crystal; symmetry; case; theory; result
InAg2Mg; Fm-3m; -3% uniaxial strain along [111]; PBE; volume 19.0 Å³/atom
GeSn2N4; P2_1/m; -1% uniaxial strain along [001]; PBEsol; electron effective mass 0.13 m_e
Al2Ga2InN5; R3m; -0.8% biaxial strain in the (11-20) plane; r2SCAN; (11-20) out-of-plane strain 0.485 %
MnCdTe2; Cm; +2.25% shear strain between [100] and [010]; RPBE; maximum atom-resolved spin moment 4.059 μ_B